First-principles data

Formula & Space group & Case & Method & Remark & Result \\
\hline
bcc W Σ3 (111)[11̄0] symmetric tilt GB with P at the boundary & - & interstitial site, solute coverage 2.87 atoms/nm² & PBEsol + Landauer transport & the same calculation in r2SCAN missed its lab check on pure metals' clean boundaries; the functionals differ widely on the added resistance; may not be converged; the boundary changed form in its last relaxation & solute-induced increase in specific grain boundary resistance -0.010 fΩ m²; specific resistance 1.40 fΩ m²; mean electron reflectance 56.6 %; G/A (Landauer) 0.4041 ×10¹⁵ S/m² \\
SiH₂CH₂CHCH₂(ads) → SiHCH₂CHCH₂(ads) + H(ads) on Si-terminated IrSi(011) (axes b < a < c) & - & - & RPBE//rev-vdW-DF2 & not checked against measurements & ΔE_rxn (species adsorbed separately) -0.14 eV \\
amorphous HfO₂ surface with an OH density of 6.7 nm⁻² & - & reaction Hf(NMe2)4 → HfC8H24N4(H)* (in which the surface's O-H bond parts, with what it took from the surface in brackets; Hf(NMe2)4 = tetrakis(dimethylamido)hafnium) at a full inhibitor layer of pyrrole (bound by pyrrole + OH* → C4H4N* + H2O; 3.3 per nm²), surface cell area 1.19 nm², p = 10 Pa & transition-state theory on ωB97M-V//r²SCAN+rVV10 & not checked against measurements; from a constrained structure, not a true saddle; one patch of a glass that a learned potential made; the top may be a constrained point on the way into the layer; with estimated vibrations & Arrhenius activation energy for reaction from the adsorbed state (250 °C) 0.42 eV; log10 of the forward rate constant from the adsorbed state (s⁻¹) at 250 °C 3.6; log10(k_−1/s⁻¹) for the reverse step at 250 °C 1.3; log10(forward TOF / s⁻¹) at 250 °C, without the back reaction -1.6 \\
α-silicon nitride & - & Bi_{Si} defect, Wyckoff position 6c, coordinated by 4 N at an average distance of 1.74 Å & r²SCAN with HSE06 band edges + a polaron self-interaction correction & a charge may not be stable; such peaks were too low in GaN; this method missed its lab check on levels & peak photon energy emitted if electron capture by the 0 charge state is radiative 2.70 eV \\
amorphous In-Ga-Zn oxide (In:Ga:Zn = 5:1:6) & - & O atom (bonded to 3 In and 1 Zn at 1.93 to 2.41 Å), defect-free, quenched sample 4 & r²SCAN & such values missed their lab check; a learned potential made the glass; the sign means little, as η is near 1 & ¹⁷O quadrupolar coupling constant C_Q -2.27 MHz; quadrupolar asymmetry 0.92 \\
pseudomorphic Re film on Al(110) & - & - & r²SCAN+rVV10 & - & biaxial misfit strain relative to fcc (110) at equal atomic volume (tensile positive) 2.8 % \\
NH₂⁻ + LaBr₂ fragmentation channel in DEA to gaseous LaBr₂(NH₂) & - & - & ωB97M-V//ωB97X-D3(BJ) & not checked against measurements & 0 K thermochemical threshold energy 3.68 eV \\
Ru(0001)-(2×2) with 0.25 ML of O in hcp sites & - & C atom (in CH3; bonded to 3 H, and to Ru of the surface) of the adsorbed product of the step Pt(MeCp)Me3 → Pt(MeCp)Me2* + Me*, surface coverage 0.99 nm⁻² & PBEsol ΔSCF on r²SCAN+rVV10 geometries & its lab check passed, but had no case like this; the product may have lower forms & binding energy Eb of the carbon 1s level with respect to the Fermi energy after calibration to one experimental line 282.69 eV \\
splitting of COOH* into co-products CO* and OH* on the (110) face of molybdenum & - & - & harmonic transition-state theory on rev-vdW-DF2 & this method missed its lab check on barriers & log10 of the forward rate coefficient in s⁻¹ at 200 °C 9.3; log10 of the forward rate coefficient in s⁻¹ at 300 °C 10.0; log10 of the forward rate coefficient in s⁻¹ at 400 °C 10.4; log10 of the reverse rate coefficient in s⁻¹ per surface site at 300 °C, for unit coverages of the reacting species -1.4 \\
amorphous SiO2 with 4.1 OH per nm² & - & band of the antisymmetric Si-O stretch of O bonded to two Si (mixed with the bend of OH bonded to Si; one mode per cell) at the reacting site before the step O-H* + O-SiMe2(NMe2)* → (O)2SiMe2* + HNMe2 (earlier: SiMe2(NMe2)2 binds at O-H and loses NMe2 as HNMe2), 1.5 nm² cell & GGA-PBEsol & such values missed their lab check in r2SCAN+rVV10; one small patch, and a learned potential made the glass & ω_harm 1028 cm⁻¹ \\
the reactant complex of the gas-phase ligand exchange Ir(CH2CHCH2)(CO)3 + Al(CH3)3 → Ir(CH3)(CO)3 + Al(CH2CHCH2)(CH3)2 & - & singlet & ωB97M-V//ωB97X-D3(BJ) & not checked against measurements & enthalpy at 298 K with respect to the infinitely separated reactants -50.2 kJ/mol \\
SrNiIn₄ & Cmcm & crystal structure from r2SCAN, cell edges a, c, b in order of increasing length & HSE06 + Boltzmann transport with a constant relaxation time & the same calculation in r2SCAN missed its lab check on Hall coefficients for a constant mean free path & low-field Hall coefficient R0 for H ∥ a at T = 295 K -1.01 ×10⁻¹⁰ m³/C; low-field ordinary Hall constant at 295 K for a field applied along the b direction (positive if hole-like) 0.701 ×10⁻¹⁰ m³/C; ordinary Hall resistivity per unit field ρH/B at 295 K for weak B along c (negative for electron-like conduction) 1.67 ×10⁻¹⁰ m³/C; orientationally averaged weak-field ordinary Hall coefficient at 295 K 0.454 ×10⁻¹⁰ m³/C \\